Relaxed structures from a DFT study of Al on Si's site near the interface of Si3N4 on the polar faces of Al0.25Ga0.75N

They can include metastable forms and reference structures, such as a clean host or a free molecule. Learned potentials proposed many of the starting structures, and made any amorphous part.

A periodic cell (Al21Ga55H21N146Si49, charge -1), relaxed in r2SCAN:
292
Lattice="11.4786 0 0 -0.4415 11.4701 0 -0.3003 -0.2072 23.7841" pbc="T T T"
H 7.276 10.319 0.016
N 10.203 1.2 0.479
N 0.047 6.628 0.543
N 9.18 4.406 0.681
N 6.998 1.979 0.783
N 3.839 2.715 0.834
N 0.756 3.52 0.839
N 6.099 5.027 0.768
N 2.132 8.896 0.832
N 10.568 9.679 0.813
N 4.312 11.078 0.778
N 1.642 0.415 0.944
N 3.108 5.803 0.945
N 8.309 7.369 0.915
N 5.25 8.04 0.903
N 7.474 10.421 1.001
Ga 8.751 2.495 1.238
Ga 10.146 7.854 1.324
Al 9.255 10.967 1.306
Ga 6.542 0.276 1.419
Ga 3.367 0.893 1.43
Al 0.41 1.677 1.351
Ga 5.695 3.188 1.392
Ga 10.957 4.87 1.396
Ga 7.843 5.57 1.443
Al 4.771 6.266 1.444
Ga 1.796 7.046 1.367
Al 0.846 10.185 1.404
Ga 2.584 4.094 1.451
Ga 6.993 8.631 1.534
Ga 3.908 9.329 1.487
N 8.796 2.51 3.249
N 9.234 10.933 3.225
N 0.364 1.75 3.267
N 10.97 4.84 3.308
N 10.108 7.838 3.285
N 0.867 10.07 3.315
N 6.534 0.202 3.366
N 3.498 0.95 3.377
N 5.669 3.317 3.352
N 2.582 4.051 3.399
N 7.832 5.543 3.365
N 4.832 6.324 3.365
N 1.742 7.107 3.365
N 6.954 8.609 3.443
N 3.904 9.315 3.413
Ga 1.691 0.44 3.913
Ga 10.103 1.237 3.938
Ga 7.004 2.009 3.928
Ga 9.208 4.281 3.949
Al 3.049 5.823 3.917
Ga 10.553 9.644 3.924
Ga 3.909 2.749 3.983
Ga 0.811 3.513 3.962
Al 6.094 5.051 3.97
Ga -0.027 6.604 3.985
Ga 8.338 7.339 3.972
Al 5.223 8.073 4.007
Al 2.143 8.85 3.989
Ga 7.462 10.43 3.964
Ga 4.351 11.139 4.027
N 3.007 5.835 5.84
N 1.7 0.453 5.884
N 10.103 1.22 5.889
N 6.994 1.95 5.898
N 3.902 2.743 5.924
N 0.781 3.537 5.915
N 9.258 4.292 5.897
N 6.113 5.035 5.854
N -0.026 6.55 5.933
N 8.342 7.353 5.906
N 5.2 8.121 5.884
N 2.171 8.844 5.889
N 10.541 9.645 5.873
N 7.429 10.449 5.915
N 4.377 11.122 5.976
Al 6.554 0.205 6.531
Ga 8.768 2.491 6.514
Ga 5.676 3.251 6.534
Ga 2.576 4.043 6.522
Al 10.989 4.794 6.52
Ga 7.88 5.55 6.497
Ga 4.781 6.312 6.515
Al 1.728 7.084 6.483
Ga 10.12 7.867 6.529
Ga 6.984 8.637 6.504
Al 3.902 9.358 6.517
Ga 0.838 10.137 6.545
Ga 9.217 10.909 6.542
Ga 3.46 0.956 6.561
Ga 0.391 1.73 6.557
N 6.544 0.206 8.432
N 10.997 4.779 8.412
N 7.833 5.544 8.429
N 1.733 7.077 8.365
N 6.954 8.618 8.444
N 3.935 9.319 8.399
N 3.431 0.991 8.518
N 0.422 1.69 8.523
N 8.763 2.492 8.452
N 5.637 3.274 8.488
N 2.618 3.994 8.479
N 4.835 6.305 8.47
N 10.114 7.902 8.466
N 0.854 10.18 8.51
N 9.218 10.906 8.489
Ga 9.206 4.302 9.032
Ga -0.031 6.593 9.024
Ga 8.323 7.352 9.016
Al 5.23 8.081 9.029
Ga 10.093 1.225 9.117
Ga 6.987 1.988 9.098
Al 3.905 2.745 9.107
Ga 0.848 3.506 9.136
Al 6.113 5.023 9.053
Ga 3.028 5.803 9.092
Ga 2.165 8.839 9.097
Ga 7.437 10.4 9.092
Ga 4.316 11.121 9.069
Al 1.725 0.441 9.166
Ga 10.567 9.685 9.195
N 6.135 4.989 10.942
N -0.013 6.63 10.941
N 8.351 7.373 10.92
N 5.22 8.075 10.91
N 3.908 2.751 11.001
N 9.198 4.302 10.951
N 2.973 5.824 11.035
N 2.197 8.771 11.036
N 4.268 11.035 11.005
N 1.694 0.441 11.076
N 10.072 1.286 11.057
N 7.043 1.97 11.064
N 0.823 3.484 11.129
N 7.439 10.404 11.051
N 10.565 9.746 11.198
Ga 10.971 4.858 11.532
Ga 6.467 0.156 11.6
Al 8.79 2.57 11.59
Ga 5.672 3.217 11.64
Ga 7.865 5.614 11.586
Ga 4.79 6.262 11.562
Ga 10.108 7.895 11.604
Ga 6.988 8.587 11.568
Al 3.926 9.25 11.611
Ga 3.474 0.949 11.718
Al 0.362 1.689 11.654
Al 1.676 7.057 11.671
Ga 2.611 4.043 11.791
Ga 9.141 11.016 11.783
Ga 0.974 10.088 11.865
H 0.239 1.494 13.227
H 3.72 1.127 13.289
N 6.094 0.005 13.427
N 8.93 2.948 13.393
N 10.786 5.205 13.444
N 8.074 5.775 13.496
N 5.023 6.094 13.456
N 1.402 7.129 13.542
N 9.999 7.818 13.495
N 6.989 8.277 13.451
N 4.091 8.668 13.541
N 5.576 3.132 13.726
N 2.96 4.266 13.661
N 1.656 9.821 13.678
N 9.025 -0.002 13.816
H 6.55 3.373 13.943
H -0.026 4.536 13.88
Si 9.146 4.571 13.937
H 4.281 9.606 13.93
Si 8.404 7.418 14.011
Si 5.5 7.606 14.047
Si -0.204 6.839 14.115
Si 4.562 4.645 14.218
H 0.447 2.659 14.323
Si 2.385 8.365 14.276
H 9.322 10.985 14.414
Si 5.589 1.33 14.461
Si 6.959 11.186 14.492
Si 8.834 1.726 14.582
N 0.535 3.443 14.982
Al 0.872 10.622 15.026
Si 2.171 3.894 15.125
N 7.251 1.385 15.155
N 1.456 0.916 15.418
N 9.203 4.346 15.606
N 10.56 10.665 15.584
N 3.372 2.736 15.719
N 8.467 7.856 15.718
N 4.638 0.465 15.776
N 10.081 1.863 15.783
N 5.688 7.652 15.76
N 6.58 10.175 15.79
N -0.376 6.796 15.87
Si 10.614 3.474 16.028
N 4.72 4.828 15.95
N 2.805 8.068 15.984
Si -0.126 0.802 16.145
Si 2.958 1.181 16.155
H 9.051 5.148 16.201
N 1.959 5.255 16.253
Si 7.035 8.589 16.297
Si 4.355 7.938 16.737
Si 4.539 3.334 16.844
Si 9.817 7.604 16.754
N 1.288 10.068 16.815
Si 5.251 10.861 16.775
H 6.424 2.058 16.926
Si 0.509 5.758 17.006
Si 3.453 5.39 17.055
Si -0.359 10.215 17.144
N 4.247 9.571 17.402
N 11.076 4.215 17.474
Si 2.493 9.187 17.457
N 5.705 2.365 17.59
H 6.815 6.052 17.696
N 2.618 1.344 17.828
N 10.317 8.917 17.807
N -0.145 0.333 17.896
N 9.406 6.443 17.943
N 4.053 6.704 17.949
N 6.858 0.116 18.035
N 7.091 8.765 18.012
N 3.503 4.004 18.066
H 1.992 0.635 18.184
H 8.75 2.146 18.519
N 0.618 6.743 18.451
Si 7.937 6 18.647
Si 7.38 10.357 18.736
Si 2.67 2.734 18.803
Si 10.067 3.888 18.912
Si 5.932 1.273 19.009
N 9.636 2.212 19.015
N 8.357 4.435 19.197
Si 10.574 6.518 19.225
N 2.131 8.836 19.22
Si 10.364 0.684 19.279
N 8.978 10.667 19.383
Si 10.124 9.299 19.496
Si 6.504 8.125 19.571
Si 4.274 6.282 19.67
N 4.986 -0.052 19.823
N 1.286 3.027 19.829
Si 1.616 7.267 19.803
N 10.929 4.984 19.941
N 3.788 2.323 20.019
N 5.43 4.91 20.027
N 2.57 5.855 20.141
N 7.505 6.865 20.105
N 4.899 7.922 20.132
N 6.398 2.482 20.233
N 9.911 7.772 20.18
N 6.64 9.754 20.176
Si 7.112 4.051 20.29
N 2.147 0.314 20.388
Si 1.724 10.058 20.442
Si 1.125 4.654 20.47
N -0.02 9.883 20.473
Si 4.896 3.378 20.617
Si 3.777 0.751 20.657
Si 4.786 9.738 20.66
Si 1.128 1.593 20.912
N 10.99 0.933 21.015
H -0.38 10.699 20.983
Si 8.701 7.377 21.322
N 0.713 7.368 21.432
H 0.176 8.235 21.385
N 3.149 9.876 21.544
Si 7.268 10.094 21.77
N 8.371 0.283 22.024
N 7.355 4.322 22.036
N 0.778 4.829 22.189
N 9.55 6.032 22.225
N 8.211 8.746 22.185
N 4.082 0.944 22.34
N 4.519 3.653 22.279
N 5.542 10.149 22.269
H 7.568 0.824 22.364
Si 9.814 1.257 22.369
N 1.673 2.297 22.401
N 10.112 3.038 22.385
H 5.486 6.148 22.402
Si -0.159 6.242 22.5
Si 8.963 4.406 22.687
Si 5.775 4.755 22.796
Si 4.058 10.828 22.809
Si 3.429 2.416 22.894
Si 0.375 3.349 22.897
H 1.907 8.668 23.594
H 10.212 9.447 23.572
H 7.953 7.32 23.687
H 4.979 7.892 23.666

A periodic cell (Al21Ga55H21N146Si49, net moment 1 μB), relaxed in r2SCAN:
292
Lattice="11.4786 0 0 -0.4415 11.4701 0 -0.3003 -0.2072 23.7841" pbc="T T T"
H 7.287 10.315 0.017
N 10.203 1.202 0.48
N 0.05 6.632 0.54
N 9.181 4.409 0.681
N 6.999 1.98 0.78
N 3.842 2.715 0.837
N 0.757 3.523 0.842
N 6.102 5.027 0.772
N 2.134 8.896 0.834
N 10.57 9.681 0.815
N 4.313 11.077 0.778
N 1.644 0.416 0.941
N 3.111 5.803 0.942
N 8.312 7.37 0.917
N 5.252 8.04 0.905
N 7.477 10.422 1.002
Ga 8.748 2.499 1.245
Ga 10.148 7.857 1.327
Al 9.258 10.967 1.312
Ga 6.546 0.277 1.42
Ga 3.368 0.893 1.434
Al 0.414 1.678 1.354
Ga 5.698 3.188 1.397
Ga 10.958 4.872 1.4
Ga 7.845 5.572 1.448
Al 4.773 6.267 1.447
Ga 1.8 7.047 1.37
Al 0.848 10.187 1.406
Ga 2.588 4.096 1.456
Ga 6.995 8.631 1.537
Ga 3.91 9.327 1.49
N 9.237 10.934 3.228
N 0.366 1.751 3.269
N 8.799 2.511 3.252
N 10.972 4.841 3.311
N 10.112 7.838 3.287
N 0.87 10.071 3.317
N 6.537 0.202 3.367
N 3.5 0.95 3.38
N 5.672 3.316 3.355
N 2.585 4.051 3.402
N 7.835 5.543 3.369
N 4.834 6.323 3.368
N 1.745 7.106 3.366
N 6.957 8.609 3.445
N 3.906 9.315 3.415
Ga 1.693 0.44 3.914
Ga 10.106 1.237 3.939
Ga 7.007 2.008 3.931
Al 3.052 5.823 3.92
Ga 10.556 9.645 3.924
Ga 3.912 2.749 3.984
Ga 0.814 3.513 3.963
Ga 9.211 4.281 3.952
Al 6.097 5.051 3.972
Ga -0.024 6.604 3.986
Ga 8.341 7.339 3.973
Al 5.226 8.072 4.008
Al 2.146 8.85 3.989
Ga 7.465 10.43 3.965
Ga 4.354 11.139 4.027
N 3.01 5.833 5.843
N 1.703 0.453 5.886
N 10.106 1.22 5.891
N 6.998 1.95 5.902
N 3.906 2.743 5.926
N 0.784 3.536 5.918
N 9.262 4.291 5.902
N 6.117 5.034 5.857
N -0.023 6.548 5.936
N 8.345 7.352 5.909
N 5.203 8.12 5.886
N 2.174 8.842 5.89
N 10.544 9.644 5.875
N 7.432 10.448 5.917
N 4.381 11.121 5.977
Al 6.558 0.204 6.529
Ga 8.772 2.49 6.515
Ga 5.679 3.25 6.532
Ga 2.579 4.042 6.52
Al 10.992 4.792 6.521
Ga 7.883 5.549 6.496
Ga 4.784 6.311 6.513
Al 1.731 7.083 6.481
Ga 10.123 7.865 6.526
Ga 6.987 8.635 6.5
Al 3.906 9.357 6.513
Ga 0.841 10.136 6.54
Ga 9.22 10.909 6.54
Ga 3.465 0.955 6.555
Ga 0.394 1.729 6.554
N 6.547 0.205 8.433
N 11.002 4.776 8.418
N 7.838 5.543 8.432
N 1.736 7.074 8.366
N 6.957 8.615 8.444
N 3.939 9.317 8.399
N 3.436 0.99 8.516
N 0.426 1.688 8.526
N 8.769 2.489 8.459
N 5.642 3.272 8.491
N 2.62 3.991 8.483
N 4.837 6.303 8.472
N 10.117 7.898 8.466
N 0.858 10.178 8.509
N 9.222 10.907 8.492
Ga 9.209 4.301 9.03
Al 6.117 5.021 9.048
Ga -0.028 6.591 9.021
Ga 8.327 7.35 9.012
Al 5.234 8.079 9.024
Ga 10.1 1.224 9.116
Ga 6.991 1.985 9.094
Al 3.909 2.742 9.1
Ga 0.851 3.502 9.132
Ga 3.031 5.8 9.086
Ga 2.17 8.836 9.085
Ga 7.438 10.397 9.083
Ga 4.319 11.12 9.058
Al 1.732 0.44 9.154
Ga 10.57 9.681 9.181
N 6.138 4.989 10.941
N -0.009 6.627 10.943
N 8.354 7.373 10.92
N 5.223 8.073 10.909
N 3.912 2.747 11
N 9.203 4.301 10.954
N 2.975 5.819 11.035
N 2.201 8.768 11.03
N 7.439 10.4 11.046
N 4.271 11.033 10.999
N 1.706 0.439 11.071
N 10.085 1.285 11.071
N 7.05 1.966 11.068
N 0.824 3.474 11.14
N 10.568 9.742 11.191
Ga 10.976 4.855 11.525
Ga 6.47 0.151 11.59
Al 0.378 1.677 11.648
Al 8.795 2.569 11.587
Ga 5.678 3.218 11.628
Ga 7.869 5.614 11.578
Ga 4.792 6.261 11.553
Ga 10.111 7.892 11.597
Ga 6.991 8.584 11.563
Al 3.93 9.248 11.598
Ga 3.487 0.947 11.702
Al 1.681 7.055 11.666
Ga 2.612 4.04 11.779
Ga 0.974 10.083 11.828
Ga 9.141 11.008 11.756
H 0.326 1.424 13.249
H 3.753 1.134 13.294
N 6.073 -0.015 13.419
N 8.939 2.949 13.396
N 10.8 5.2 13.452
N 8.082 5.779 13.49
N 5.014 6.094 13.453
N 1.407 7.14 13.543
N 10.005 7.821 13.494
N 6.986 8.278 13.453
N 4.084 8.674 13.542
N 5.561 3.132 13.719
N 2.946 4.254 13.658
N 1.643 9.835 13.66
N 9.003 0.007 13.81
H -0.01 4.534 13.866
Si 9.149 4.575 13.932
H 4.288 9.615 13.92
H 6.532 3.372 13.951
Si 8.406 7.422 14.007
Si 5.495 7.607 14.042
Si -0.198 6.843 14.114
Si 4.55 4.643 14.202
H 0.41 2.643 14.283
Si 2.383 8.381 14.267
Si 5.557 1.322 14.429
H 9.287 10.986 14.393
Si 6.938 11.18 14.483
Si 8.797 1.728 14.573
N 0.536 3.365 15.002
Al 0.803 10.609 14.969
N 7.217 1.383 15.137
Si 2.163 3.883 15.119
N 1.443 0.89 15.522
N 9.198 4.359 15.602
N 10.544 10.682 15.615
N 3.345 2.706 15.717
N 8.471 7.865 15.717
N 4.639 0.447 15.784
N 10.025 1.87 15.803
N 5.677 7.652 15.758
N 6.581 10.174 15.79
N 4.692 4.81 15.937
N -0.373 6.803 15.868
Si 10.592 3.475 16.034
N 2.779 8.105 15.993
Si -0.232 0.806 16.22
Si 3.025 1.149 16.214
N 1.943 5.243 16.238
H 9.055 5.167 16.194
Si 7.031 8.585 16.296
Si 4.344 7.938 16.738
Si 4.527 3.329 16.841
Si 9.823 7.61 16.753
N 1.329 10.182 16.778
Si 5.273 10.859 16.786
H 6.407 2.052 16.916
Si 0.5 5.756 17.006
Si 3.435 5.384 17.05
Si -0.334 10.235 17.171
Si 2.51 9.228 17.445
N 4.255 9.577 17.404
N 11.07 4.21 17.473
N 5.688 2.354 17.581
H 6.817 6.059 17.688
N 10.37 8.918 17.811
N -0.151 0.345 17.927
N 2.627 1.331 17.858
N 9.408 6.454 17.941
N 4.039 6.7 17.938
N 6.865 0.121 18.036
N 7.093 8.767 18.01
N 3.485 3.997 18.054
H 1.998 0.631 18.222
N 0.617 6.737 18.446
H 8.727 2.147 18.559
Si 7.936 6.005 18.642
Si 7.38 10.356 18.74
Si 2.667 2.741 18.823
Si 10.06 3.888 18.919
Si 5.931 1.276 19.013
N 9.629 2.212 19.023
N 8.355 4.439 19.188
Si 10.574 6.518 19.227
N 2.105 8.859 19.185
Si 10.347 0.689 19.324
N 8.98 10.662 19.38
Si 10.13 9.299 19.505
Si 6.502 8.125 19.572
Si 4.272 6.281 19.667
N 4.983 -0.046 19.816
N 1.28 3.029 19.831
Si 1.614 7.273 19.79
N 10.926 4.984 19.939
N 3.792 2.327 20.024
N 5.425 4.911 20.014
N 2.569 5.861 20.132
N 7.504 6.866 20.102
N 4.893 7.924 20.117
N 6.401 2.488 20.225
N 9.907 7.774 20.176
N 6.637 9.755 20.175
Si 7.112 4.059 20.289
N 2.144 0.322 20.388
Si 1.723 10.067 20.442
Si 1.12 4.659 20.474
N -0.02 9.889 20.475
Si 4.9 3.382 20.622
Si 3.777 0.753 20.662
Si 4.786 9.742 20.658
Si 1.127 1.597 20.925
N 10.988 0.931 21.028
H -0.382 10.694 21.001
Si 8.7 7.378 21.325
N 0.713 7.37 21.416
H 0.175 8.236 21.377
N 3.147 9.879 21.531
Si 7.265 10.096 21.773
N 8.369 0.287 22.021
N 7.356 4.327 22.032
N 0.778 4.833 22.188
N 9.552 6.035 22.221
N 8.21 8.75 22.178
N 4.082 0.944 22.34
N 4.524 3.654 22.281
N 5.537 10.149 22.263
H 7.564 0.828 22.36
Si 9.808 1.26 22.391
N 1.675 2.304 22.404
N 10.114 3.04 22.386
H 5.486 6.147 22.399
Si -0.157 6.247 22.503
Si 8.965 4.409 22.69
Si 5.778 4.757 22.804
Si 4.057 10.828 22.813
Si 3.433 2.418 22.901
Si 0.376 3.355 22.903
H 1.91 8.668 23.596
H 10.215 9.45 23.575
H 7.955 7.318 23.689
H 4.981 7.89 23.668

A periodic cell (Al21Ga55H21N146Si49, charge +1), relaxed in r2SCAN:
292
Lattice="11.4786 0 0 -0.4415 11.4701 0 -0.3003 -0.2072 23.7841" pbc="T T T"
H 7.274 10.31 0.019
N 10.203 1.198 0.476
N 0.047 6.628 0.542
N 9.18 4.404 0.681
N 6.997 1.977 0.778
N 3.84 2.713 0.836
N 0.755 3.519 0.842
N 6.097 5.023 0.767
N 2.133 8.895 0.833
N 10.569 9.678 0.813
N 4.31 11.079 0.779
N 1.644 0.416 0.948
N 8.309 7.366 0.917
N 5.25 8.039 0.903
N 3.105 5.8 0.956
N 7.474 10.419 1.002
Ga 8.747 2.495 1.247
Ga 10.143 7.856 1.331
Al 9.255 10.963 1.311
Ga 6.545 0.274 1.425
Ga 3.371 0.892 1.441
Al 0.406 1.679 1.358
Ga 5.697 3.185 1.401
Ga 10.955 4.868 1.404
Ga 7.843 5.568 1.448
Al 4.778 6.268 1.448
Ga 1.791 7.051 1.376
Al 0.845 10.18 1.407
Ga 2.582 4.085 1.461
Ga 6.994 8.628 1.541
Ga 3.909 9.326 1.492
N 9.235 10.931 3.227
N 0.366 1.748 3.269
N 8.797 2.508 3.251
N 10.971 4.838 3.312
N 10.11 7.836 3.287
N 0.869 10.071 3.316
N 6.536 0.202 3.369
N 3.497 0.949 3.382
N 5.67 3.314 3.355
N 2.584 4.051 3.403
N 7.832 5.54 3.368
N 4.83 6.321 3.366
N 1.744 7.104 3.366
N 6.955 8.607 3.447
N 3.905 9.314 3.415
Ga 1.691 0.439 3.921
Ga 10.104 1.234 3.94
Ga 7.006 2.007 3.935
Al 3.05 5.822 3.927
Ga 10.553 9.643 3.925
Ga 3.912 2.748 3.988
Ga 0.811 3.511 3.966
Ga 9.208 4.279 3.953
Al 6.095 5.049 3.973
Ga -0.028 6.602 3.988
Ga 8.34 7.336 3.974
Al 5.224 8.072 4.009
Al 2.146 8.851 3.991
Ga 7.464 10.427 3.966
Ga 4.353 11.137 4.03
N 3.008 5.832 5.847
N 1.702 0.452 5.89
N 10.105 1.219 5.891
N 6.997 1.949 5.904
N 3.904 2.742 5.929
N 0.784 3.535 5.92
N 9.26 4.29 5.902
N 6.115 5.033 5.858
N -0.023 6.548 5.937
N 8.344 7.35 5.909
N 5.202 8.118 5.887
N 2.173 8.841 5.891
N 10.544 9.643 5.875
N 7.431 10.447 5.917
N 4.378 11.121 5.98
Al 6.557 0.203 6.529
Ga 8.771 2.489 6.514
Ga 5.678 3.25 6.534
Ga 2.578 4.041 6.523
Al 10.99 4.792 6.52
Ga 7.882 5.549 6.495
Ga 4.783 6.31 6.515
Al 1.729 7.083 6.484
Ga 10.122 7.865 6.525
Ga 6.987 8.635 6.499
Al 3.904 9.356 6.514
Ga 0.839 10.135 6.542
Ga 9.22 10.908 6.538
Ga 3.463 0.954 6.558
Ga 0.392 1.728 6.556
N 6.547 0.204 8.434
N 11.001 4.777 8.418
N 7.836 5.543 8.433
N 1.736 7.074 8.37
N 6.957 8.615 8.444
N 3.938 9.317 8.401
N 3.434 0.99 8.522
N 0.426 1.689 8.529
N 8.768 2.49 8.458
N 5.64 3.272 8.495
N 2.62 3.992 8.487
N 4.837 6.303 8.475
N 10.117 7.899 8.466
N 0.858 10.179 8.513
N 9.222 10.907 8.491
Ga 9.208 4.3 9.027
Al 6.117 5.021 9.046
Ga -0.03 6.591 9.018
Ga 8.326 7.351 9.009
Al 5.235 8.079 9.021
Ga 10.098 1.224 9.114
Ga 6.991 1.985 9.09
Al 3.907 2.743 9.1
Ga 0.849 3.504 9.13
Ga 3.032 5.8 9.083
Ga 2.169 8.838 9.083
Ga 7.44 10.397 9.079
Ga 4.319 11.12 9.056
Al 1.729 0.441 9.157
Ga 10.568 9.682 9.178
N 6.139 4.99 10.945
N -0.01 6.63 10.944
N 8.355 7.373 10.92
N 5.226 8.072 10.91
N 3.911 2.75 11.009
N 9.201 4.302 10.953
N 2.98 5.82 11.041
N 2.201 8.77 11.034
N 7.444 10.401 11.045
N 4.272 11.033 11
N 1.702 0.441 11.081
N 10.082 1.287 11.067
N 7.048 1.967 11.067
N 0.827 3.482 11.142
N 10.568 9.743 11.193
Ga 10.971 4.858 11.522
Ga 4.798 6.263 11.548
Ga 6.474 0.15 11.582
Al 8.794 2.57 11.585
Ga 5.682 3.218 11.619
Ga 7.872 5.615 11.572
Ga 10.109 7.895 11.592
Ga 6.994 8.588 11.557
Al 3.933 9.248 11.589
Ga 3.487 0.944 11.702
Al 0.37 1.686 11.652
Al 1.68 7.055 11.651
Ga 2.614 4.041 11.766
Ga 0.968 10.085 11.822
Ga 9.144 11.013 11.759
H 0.288 1.473 13.246
H 3.757 1.127 13.29
N 6.094 -0.01 13.415
N 8.93 2.951 13.395
N 10.783 5.21 13.447
N 8.071 5.783 13.493
N 5.022 6.096 13.458
N 1.412 7.123 13.544
N 10.002 7.822 13.494
N 6.988 8.286 13.452
N 4.085 8.672 13.541
N 5.574 3.132 13.734
N 2.966 4.282 13.68
N 1.611 9.781 13.676
N 9.021 0.001 13.809
H 6.552 3.37 13.942
H -0.033 4.537 13.869
Si 9.139 4.574 13.934
H 4.286 9.614 13.92
Si 8.403 7.425 14.008
Si 5.503 7.617 14.043
Si -0.213 6.838 14.118
Si 4.59 4.645 14.225
H 0.435 2.666 14.311
Si 2.4 8.357 14.274
Si 5.595 1.325 14.426
H 9.311 10.982 14.398
Si 6.959 11.177 14.48
Si 8.824 1.724 14.572
N 0.527 3.431 14.991
Al 0.824 10.594 15.015
N 7.241 1.378 15.142
Si 2.144 3.924 15.143
N 1.457 0.885 15.455
N 9.191 4.357 15.606
N 10.539 10.671 15.605
N 3.334 2.757 15.722
N 8.47 7.864 15.719
N 4.64 0.478 15.764
N 10.063 1.87 15.787
N 5.687 7.651 15.759
N 6.575 10.175 15.786
N -0.373 6.806 15.874
Si 10.594 3.482 16.033
N 4.718 4.824 15.956
N 2.802 8.069 15.989
Si 2.995 1.167 16.137
Si -0.168 0.804 16.167
H 9.036 5.161 16.199
N 1.955 5.272 16.259
Si 7.035 8.59 16.298
Si 4.361 7.937 16.742
Si 9.816 7.607 16.758
N 1.289 10.081 16.8
Si 5.269 10.877 16.772
H 6.414 2.058 16.925
Si 4.536 3.343 16.854
Si 0.494 5.766 17.018
Si 3.451 5.4 17.067
Si -0.364 10.225 17.163
N 4.233 9.587 17.374
N 11.074 4.219 17.475
Si 2.492 9.197 17.474
N 5.679 2.345 17.581
H 6.822 6.055 17.692
N 2.596 1.348 17.806
N 10.331 8.918 17.817
N -0.129 0.348 17.91
N 9.411 6.45 17.95
N 6.853 0.121 18.032
N 4.056 6.712 17.952
N 7.082 8.77 18.011
H 1.832 0.728 18.075
N 3.492 4.008 18.061
N 0.617 6.749 18.458
H 8.727 2.151 18.567
Si 7.939 6.001 18.648
Si 7.376 10.361 18.739
Si 2.673 2.738 18.812
Si 10.064 3.89 18.916
Si 5.918 1.269 19.02
N 9.639 2.215 19.012
N 8.362 4.438 19.197
Si 10.575 6.521 19.237
N 2.127 8.842 19.211
Si 10.361 0.692 19.301
N 8.981 10.671 19.37
Si 10.121 9.303 19.507
Si 6.508 8.129 19.578
Si 4.283 6.282 19.682
N 4.985 -0.067 19.817
N 1.302 3.028 19.835
Si 1.618 7.267 19.811
N 10.94 4.982 19.939
N 3.827 2.3 19.976
N 5.433 4.906 20.014
N 2.576 5.857 20.138
N 7.51 6.87 20.105
N 4.901 7.923 20.131
N 6.41 2.483 20.222
N 9.907 7.776 20.187
N 6.644 9.757 20.179
Si 7.12 4.052 20.296
N 2.148 0.322 20.37
Si 1.724 10.066 20.444
Si 1.133 4.655 20.482
N -0.02 9.887 20.469
Si 4.904 3.375 20.613
Si 3.78 0.74 20.655
Si 4.788 9.735 20.669
Si 1.129 1.591 20.921
N 10.991 0.93 21.017
H -0.379 10.701 20.987
Si 8.699 7.375 21.337
N 0.709 7.365 21.423
H 0.176 8.235 21.386
N 3.144 9.879 21.538
Si 7.267 10.098 21.778
N 8.37 0.287 22.02
N 7.354 4.322 22.034
N 0.783 4.829 22.193
N 9.553 6.027 22.22
N 8.21 8.749 22.184
N 4.081 0.944 22.333
N 4.512 3.649 22.267
N 5.537 10.15 22.267
H 7.568 0.826 22.37
Si 9.81 1.256 22.387
N 1.673 2.294 22.402
N 10.115 3.037 22.381
H 5.478 6.14 22.394
Si -0.158 6.24 22.512
Si 8.963 4.403 22.694
Si 5.772 4.75 22.8
Si 4.056 10.83 22.817
Si 3.43 2.413 22.901
Si 0.374 3.348 22.904
H 1.909 8.665 23.595
H 10.214 9.446 23.573
H 7.948 7.315 23.691
H 4.982 7.891 23.667
